Task: estimate the r²SCAN+rVV10 result for amorphous Si44H38B18 at 1.761 g/cm³ (remark: a learned potential made the glass; the alloy has partly unmixed; this method failed its lab check; its conductivities tend to be low).
Answer: thermal conductivity (Allen-Feldman, 600 K) 0.489 W/m·K

Q: What does r²SCAN+rVV10 give for melt-quenched amorphous Sb₁₈As₈Te₄₇Se₂₇ (remark: a learned potential made the glass; this method failed its lab check; its conductivities tend to be low)?
A: The thermal conductivity (Allen-Feldman, 100 K) is 0.135 W/m·K, the thermal conductivity (Allen-Feldman, 150 K) is 0.140 W/m·K, the thermal conductivity (Allen-Feldman, 200 K) is 0.142 W/m·K, the thermal conductivity (Allen-Feldman, 250 K) is 0.143 W/m·K, the thermal conductivity (Allen-Feldman, 400 K) is 0.144 W/m·K and the thermal conductivity (Allen-Feldman, 500 K) is 0.145 W/m·K.

Task: estimate the r²SCAN+rVV10 result for melt-quenched amorphous HfO₀.₉₃₈N₀.₇₀₈ (remark: a learned potential made the glass; this method failed its lab check; its conductivities tend to be low).
Answer: thermal conductivity (Allen-Feldman, 100 K) 0.414 W/m·K, thermal conductivity (Allen-Feldman, 150 K) 0.559 W/m·K, thermal conductivity (Allen-Feldman, 200 K) 0.673 W/m·K, thermal conductivity (Allen-Feldman, 250 K) 0.758 W/m·K, thermal conductivity (Allen-Feldman, 400 K) 0.899 W/m·K and thermal conductivity (Allen-Feldman, 500 K) 0.943 W/m·K

Task: estimate the r²SCAN+rVV10 result for melt-quenched amorphous Al₁₆.₆₇P₁₆.₆₇O₆₆.₆₇ (remark: a learned potential made the glass; this method failed its lab check; its conductivities tend to be low).
Answer: thermal conductivity (Allen-Feldman, 600 K) 0.983 W/m·K

Q: What does r²SCAN+rVV10 give for melt-quenched amorphous Ge₂₃P₇Se₃₉S₃₁ (remark: a learned potential made the glass; this method failed its lab check; its conductivities tend to be low)?
A: The thermal conductivity (Allen-Feldman, 100 K) is 0.125 W/m·K, the thermal conductivity (Allen-Feldman, 150 K) is 0.135 W/m·K, the thermal conductivity (Allen-Feldman, 200 K) is 0.140 W/m·K, the thermal conductivity (Allen-Feldman, 250 K) is 0.142 W/m·K, the thermal conductivity (Allen-Feldman, 400 K) is 0.146 W/m·K and the thermal conductivity (Allen-Feldman, 500 K) is 0.146 W/m·K.

Task: estimate the r²SCAN+rVV10 result for amorphous Sn40In28Al25Ga7 oxide (remark: a learned potential made the glass; this method failed its lab check; its conductivities tend to be low).
Answer: thermal conductivity (Allen-Feldman, 100 K) 0.411 W/m·K, thermal conductivity (Allen-Feldman, 150 K) 0.562 W/m·K, thermal conductivity (Allen-Feldman, 200 K) 0.672 W/m·K, thermal conductivity (Allen-Feldman, 250 K) 0.752 W/m·K, thermal conductivity (Allen-Feldman, 400 K) 0.880 W/m·K and thermal conductivity (Allen-Feldman, 500 K) 0.919 W/m·K

Task: estimate the r²SCAN+rVV10 result for amorphous Al47Si21Hf19Ti13 oxide (remark: a learned potential made the glass; this method failed its lab check; its conductivities tend to be low).
Answer: thermal conductivity (Allen-Feldman, 100 K) 0.395 W/m·K, thermal conductivity (Allen-Feldman, 150 K) 0.591 W/m·K, thermal conductivity (Allen-Feldman, 200 K) 0.741 W/m·K, thermal conductivity (Allen-Feldman, 250 K) 0.852 W/m·K, thermal conductivity (Allen-Feldman, 400 K) 1.04 W/m·K and thermal conductivity (Allen-Feldman, 500 K) 1.11 W/m·K

Task: estimate the r²SCAN+rVV10 result for melt-quenched amorphous Ge₁₃Sb₇Se₈₀ (remark: a learned potential made the glass; this method failed its lab check; its conductivities tend to be low).
Answer: thermal conductivity (Allen-Feldman, 600 K) 0.133 W/m·K

Q: What does r²SCAN+rVV10 give for melt-quenched amorphous Si₀.₈₇Al₀.₁₃O₀.₅₇₈N₀.₉₀₄ (remark: a learned potential made the glass; this method failed its lab check; its conductivities tend to be low)?
A: The thermal conductivity (Allen-Feldman, 100 K) is 0.482 W/m·K, the thermal conductivity (Allen-Feldman, 150 K) is 0.768 W/m·K, the thermal conductivity (Allen-Feldman, 200 K) is 0.987 W/m·K, the thermal conductivity (Allen-Feldman, 250 K) is 1.15 W/m·K, the thermal conductivity (Allen-Feldman, 400 K) is 1.44 W/m·K and the thermal conductivity (Allen-Feldman, 500 K) is 1.55 W/m·K.

Task: estimate the r²SCAN+rVV10 result for amorphous Si50La39Zr11 oxide (remark: a learned potential made the glass; this method failed its lab check; its conductivities tend to be low).
Answer: thermal conductivity (Allen-Feldman, 600 K) 0.735 W/m·K

Q: What does r²SCAN+rVV10 give for amorphous Si64Al20Ti16 oxide (remark: a learned potential made the glass; this method failed its lab check; its conductivities tend to be low)?
A: The thermal conductivity (Allen-Feldman, 100 K) is 0.467 W/m·K, the thermal conductivity (Allen-Feldman, 150 K) is 0.650 W/m·K, the thermal conductivity (Allen-Feldman, 200 K) is 0.776 W/m·K, the thermal conductivity (Allen-Feldman, 250 K) is 0.868 W/m·K, the thermal conductivity (Allen-Feldman, 400 K) is 1.03 W/m·K and the thermal conductivity (Allen-Feldman, 500 K) is 1.09 W/m·K.

Task: estimate the r²SCAN+rVV10 result for melt-quenched amorphous 71.8SiO₂-17.6Al₂O₃-10.6GeO₂ (mol%) (remark: a learned potential made the glass; this method failed its lab check; its conductivities tend to be low).
Answer: thermal conductivity (Allen-Feldman, 600 K) 1.06 W/m·K